First-principles data

With DFT (r2SCAN), we obtain for a neutral vacant S site (site 2 of 2) in Zn2Cd2S3Se (Fmm2, #42) (32-atom simulation cell) a calculated largest Eg near the Fermi energy of 1.685 eV and a calculated HOMO-LUMO energy gap ΔEHL of 1.685 eV.
Calculations on CuMg2Ca2P3 (P63/mmc, #194) with hybrid DFT (HSE06) yield a calculated largest Eg near the Fermi energy of 1.164 eV and a calculated HOMO-LUMO energy gap ΔEHL of 1.164 eV.
With r2SCAN+rVV10, we obtain for Sn-site Cr in Sn3PbBa4O12 (Im-3m, #229) (1 out of 6) (remark: doubtful: the run may have ended in a false, metastable or unconverged electronic or spin state) a calculated largest Eg near the Fermi energy of 0.385 eV and a calculated HOMO-LUMO energy gap ΔEHL of 0.000 eV.
With DFT-PBEsol, we obtain for BiGaPd2Ti2 (I-42d, #122) a calculated largest Eg near the Fermi energy of 0.476 eV and a calculated HOMO-LUMO energy gap ΔEHL of 0.476 eV.
With DFT-PBEsol, we obtain for Mg2Cd4ZnSe7 (R3m) a calculated largest Eg near the Fermi energy of 0.855 eV and a calculated HOMO-LUMO energy gap ΔEHL of 0.855 eV.
Calculations on Sn-site Pb in SnCdNa2Te4 (I-4, #82) (1 out of 4) with TASK (remark: doubtful) yield a calculated largest Eg near the Fermi energy of 1.327 eV.
With GAM, we obtain for Zn-site B in ZnSc4MgO8 (R3m, #160) (1 out of 4) a calculated largest Eg near the Fermi energy of 4.027 eV and a calculated HOMO-LUMO energy gap ΔEHL of 0.000 eV.
Calculations on Bi-site Sc in Bi2Ge3O9 (P63/m, #176) (1 out of 4) with hybrid DFT (HSE06) yield a calculated largest Eg near the Fermi energy of 4.738 eV and a calculated HOMO-LUMO energy gap ΔEHL of 4.738 eV.